1. Ag2ZnSnS3Te in P1, P substituting for S (site 2 of 2), 1 in 15: hybrid DFT (HSE06) (remark: doubtful: it includes the strain energy of another functional's geometry) ΔE_sub 1.87 eV
2. NpSi2 in C2/c, Nb substituting for Np, 1 in 8: optPBE-vdW (remark: doubtful: it includes the strain energy of another functional's geometry) ΔE_sub 1.35 eV
3. InS in No. 58, point defect Al_{S}, 1 in 16: DFT (r2SCAN) ΔE_sub 4.12 eV
4. Ba8AuN2 in No. 2, point defect O_{N}, 1 in 6: AM05 (remark: doubtful: it includes the strain energy of another functional's geometry) ΔE_sub -3.37 eV
5. In7GaAsSb7 in No. 8, point defect P_{Sb} (site 1 of 7), 1 in 21: DFT (LDA) (remark: doubtful: it includes the strain energy of another functional's geometry) ΔE_sub -0.09 eV
6. ZnCN2 in No. 122, point defect Ga_{Zn}, 1 in 12: PET-OMat-S+D3(BJ) (machine-learned potential) ΔE_sub -0.02 eV
7. ScHfRuNi in No. 216, point defect Au_{Ru}, 1 in 8: DFT (r2SCAN) ΔE_sub 0.57 eV
8. 1T'-TaTe2, point defect P_{Te} (site 2 of 3), 1 in 18: HSE06+D3(BJ) (remark: doubtful: the cells may differ in a second way, such as a distortion that only some of them made, so their differences needn't come from the stated change) ΔE_sub 0.79 eV
9. Mg3Cd3S5Se in Pm, Ag substituting for Mg (site 3 of 3), 1 in 6: DFT (LDA) (remark: doubtful: it includes the strain energy of another functional's geometry) ΔE_sub 3.74 eV
10. Rb3KAg2Sb2 in No. 6, point defect Ba_{K}, 1 in 4: optB88-vdW (remark: doubtful: it includes the strain energy of another functional's geometry) ΔE_sub 0.04 eV
11. In2Al2PSb3 in No. 1, point defect Si_{Sb} (site 1 of 3), 1 in 12: DFT (PBEsol) ΔE_sub 1.06 eV
12. CaMgY2Au4 in No. 166, point defect Cd_{Ca}, 1 in 4: DFT (r2SCAN) ΔE_sub 0.60 eV
13. RbAgC2 in No. 123, point defect Cs_{Rb}, 1 in 8: PET-MAD-S 1.6 (machine-learned potential) ΔE_sub 0.06 eV
14. V5S8 in No. 12, point defect Ta_{V} (site 2 of 3), 1 in 10: vdW-DF2 (remark: doubtful: it includes the strain energy of another functional's geometry) ΔE_sub -0.70 eV
15. SrLaAg10 in No. 47, point defect Pd_{Ag} (site 2 of 5), 1 in 20: PET-OMAD-S (machine-learned potential) ΔE_sub -0.43 eV
16. In8PAs7 in No. 8, point defect Fe_{In} (site 5 of 8), 1 in 16: MACE-MPA-0 (machine-learned potential) ΔE_sub 1.73 eV
17. W2P3 in C2/m, As substituting for P (site 1 of 3), 1 in 18: SOGGA11 (remark: doubtful: it includes the strain energy of another functional's geometry) ΔE_sub 0.65 eV
18. RuCu3Al6 in No. 156, point defect Cd_{Al} (site 1 of 6), 1 in 18: hybrid DFT (HSE06) (remark: doubtful: it includes the strain energy of another functional's geometry) ΔE_sub 0.87 eV
19. Rb2PdO2 in No. 36, point defect Cs_{Rb} (4-fold site), 1 in 12: DFT (LDA) (remark: doubtful: it includes the strain energy of another functional's geometry) ΔE_sub 0.17 eV
20. Pt2AgGa in No. 123, point defect Al_{Ga}, 1 in 8: BLYP (remark: doubtful: it includes the strain energy of another functional's geometry) ΔE_sub -1.53 eV
21. LaCu2BiO2Se2 in No. 99, point defect In_{Bi}, 1 in 4: hybrid DFT (HSE06) (remark: doubtful: it includes the strain energy of another functional's geometry) ΔE_sub 0.29 eV
22. MnBiO4 in Cmmm, Cd substituting for Mn, 1 in 4: DFT (r2SCAN) (remark: doubtful) ΔE_sub 2.94 eV
23. CoPdGe4 in No. 166, point defect Ir_{Co}, 1 in 4: DFT (PBEsol) ΔE_sub -0.10 eV
24. ε-In2S3, point defect Au_{In}, 1 in 12: SevenNet-0 (machine-learned potential) ΔE_sub 2.00 eV
25. Bi2Te3-type In2Te3 in No. 166, point defect Al_{In}, 1 in 14: HSE06+D3(BJ) ΔE_sub -0.18 eV
26. Zr4CoNi3 in No. 25, point defect W_{Zr} (next to 4 Co and 3 Ni), 1 in 16: MACE-MPA-0 (machine-learned potential) ΔE_sub 1.31 eV
27. HfWSi in No. 62, point defect Au_{Hf}, 1 in 8: vdW-DF3-opt1 (remark: doubtful: it includes the strain energy of another functional's geometry) ΔE_sub 2.88 eV
28. Pt3SeS5, point defect Sb_{Pt} (next to 6 S) in a sheet, 1 in 9: DFT (r2SCAN) ΔE_sub 1.07 eV
29. ScTi2Ru3 in No. 123, point defect Pt_{Ru} (next to 6 Ru and 8 Ti), 1 in 12: hybrid DFT (HSE06) ΔE_sub -0.75 eV
30. Al8PAs6Sb in No. 25, point defect Sn_{Sb}, 1 in 4: AM05 (remark: doubtful: it includes the strain energy of another functional's geometry) ΔE_sub 1.56 eV
31. anti-ThCr2Si2-type La2BiO2, point defect Sr_{Bi}, 1 in 5: PET-OMAD-S (machine-learned potential) ΔE_sub 0.09 eV
32. HfTaNbC3 in P3m1, Si substituting for C (site 5 of 6), 1 in 24: r2SCAN+SOC (remark: doubtful: it includes the strain energy of another functional's geometry) ΔE_sub 2.69 eV